We ran DFT (r2SCAN) on the (11-20) surface of NaRhS2 (P-3m1) (7.2 Å film) and found that its surface energy is 1.09 J/m².
When triclinic AuCuNi<sub>3</sub>Sn<sub>2</sub> (P1) is calculated with DFT (r2SCAN), the density of states within about 0.4 eV of the Fermi level is 0.634 states/eV per atom.
In experiments on InP (F-43m), the transverse speed of sound is 3.08 km/s and the Debye temperature is 321 K. In experiments on InP (zincblende, F-43m), the Poisson's ratio is 0.369 (300 K, stress and strain within {111} plane; derived from measured elastic constants, ultrasonic wave velocity) and the longitudinal speed of sound is 5.13 km/s (300 K). We ran GFN1-xTB (tight binding) on wurtzite InP and found that its elastic constant C44 is 20.19 GPa, its Poisson's ratio (Hill average) is 0.337, its longitudinal speed of sound in a polycrystal is 4.716 km/s, its transverse speed of sound in a polycrystal is 2.337 km/s and its elastic Debye temperature is 261.3 K.
We ran HSE06+D3(BJ) on Br<sub>Te</sub> (site 3 of 5) in monoclinic Sb<sub>4</sub>SeTe<sub>5</sub> (Cm) (substitution level 1/15) (remark: doubtful: it includes the strain energy of another functional's geometry) and found that its substitution energy is -0.26 eV.